Task: estimate the RPBE result for O6 Pb1 Ru2 Sr1 (I-42m) (remark: doubtful: it includes the strain energy of another functional's geometry).
Answer: energy of mixing from SrRuO3 and PbRuO3 in the I4/mcm structure -0.151 meV/atom